Computed values

DFT-HSE06 predicts that an Ag_Ir center in tetragonal TiIr2Al (space group I4/mmm, #139) (1 out of 16) has a density of states within about 0.4 eV of the Fermi energy of 0.275 states/eV per atom. DFT-r2SCAN predicts that a neutral V_Mn center (7-fold site) in rhombohedral MnSe (space group R-3m, #166) (Se-rich limit, 24-atom supercell) (remark: not the ground state; doubtful: it includes the strain energy of another functional's geometry) has a defect formation enthalpy ΔHf of -1.3 eV. SevenNet-0 (machine-learned potential) gives an Ag_Zr center (6-fold site) in hexagonal ZrO (space group P-62m, #189) (1 out of 18) a substitutional energy of 2.4 eV. DFT-PBEsol predicts that a neutral Zr_Fe center in hexagonal Zr2Fe3Rh (space group P63/mmc, #194) (36-atom simulation cell) (remark: doubtful) has an average outward displacement of the defect's nearest neighbors of 0.087 angstrom and a greatest distance moved by any host atom of 0.112 angstrom. DFT-HSE06 gives orthorhombic SrZrN2 (space group Imma, #74) a formation enthalpy of -1.1 eV per atom. MACE-MPA-0 (machine-learned potential) predicts that a (110)-oriented tetragonal Fe6PtPdNi2 surface (space group P4mm, #99) (7.5-Å-thick slab) has a surface energy per unit area of 2.0 J m-2. vdW-DF2 predicts that triclinic Mn2CuAs2O8 (space group P-1, #2) has a max. atomic spin moment ms of 4.351 Bohr magnetons. DFT-HSE06 predicts that a neutral W_Ta center in monoclinic Ta2WMo2Si3 (space group C2/c, #15) (32-atom simulation cell) has a density of states within about 0.4 eV of the Fermi energy of 0.366 states/eV per atom.